DFT results

Q: What does r²SCAN ΔSCF on r²SCAN+rVV10 geometries give for a surface Zr atom (bonded to 8 O; 1.9 Å below the adsorbate-free surface's top heavy atom) beside intact adsorbed SiMe3(OEt) on surface-hydroxylated m-ZrO2(-111) (4.5 OH_br/nm²) (θ = 0.75 nm⁻²) (remark: its lab check passed, but had no case like this; a bond of the surface opens; less sure for a transition metal in a compound)?
A: The zirconium 3d5/2 core-electron binding energy shift (ΔCEBE) from the same level in the substrate is 0.16 eV, the Zr 3d5/2 initial-state shift vs. the substrate line is 0.13 eV and the final-state (screening) contribution to the Zr 3d5/2 binding energy shift from the substrate line is 0.03 eV.